Q: What does GGA-PBE give for NaPd3H (space group Pm-3m)?
A: The total magnetic moment per atom is 0.0 μ_B/atom.

Q: What does r2SCAN meta-GGA give for Mg2Ir3Al (space group P6_3/mmc)?
A: The total magnetic moment per atom is 0.0 μ_B/atom.

Q: What does GGA-PBEsol give for MgCdGa (space group F-43m)?
A: The total magnetic moment per atom is 0.0 μ_B/atom.

Task: estimate the r2SCAN meta-GGA result for NaGeNbO5 (space group Cc).
Answer: total magnetic moment per atom 0.0 μ_B/atom

Task: estimate the r2SCAN+rVV10 result for Sn2TeSe (space group Ama2).
Answer: total magnetic moment per atom 0.0 μ_B/atom

Q: What does r2SCAN meta-GGA give for Ti6PbSb (space group Pm-3)?
A: The total magnetic moment per atom is 0.7 μ_B/atom.

Q: What does r2SCAN meta-GGA give for LuYO2Cl2 (space group P4mm)?
A: The total magnetic moment per atom is 0.0 μ_B/atom.

Q: What does r2SCAN meta-GGA give for LiSrH2F (space group P-3m1)?
A: The total magnetic moment per atom is 0.0 μ_B/atom.

Q: What does r2SCAN meta-GGA give for Pt(CN)2 (space group Amm2)?
A: The total magnetic moment per atom is 0.0 μ_B/atom.

Q: What does r2SCAN meta-GGA give for CsSbSe2 (space group Cm)?
A: The total magnetic moment per atom is 0.0 μ_B/atom.

Q: What does r2SCAN+rVV10 give for Cs3Ag3As2 (space group R-3m)?
A: The total magnetic moment per atom is 0.0 μ_B/atom.

Task: estimate the GGA-PBEsol result for CdSnSe2 (space group R-3m).
Answer: total magnetic moment per atom 0.0 μ_B/atom